Computed values

Formula; Space group; Theory; Lowest zone-center optical phonon frequency (negative if imaginary) [cm-1]
ordered Mg₀.₄Cd₀.₆S₀.₈Te₀.₂; R3m; DFT (r2SCAN); 28.63